When InGaAl3B3N8 (Pm) is calculated with WC (remark: doubtful: it includes the strain energy of another functional's geometry), the mixing enthalpy with respect to Pm Ga2Al3B3N8 and Pm In2Al3B3N8 is 13.11 meV per atom.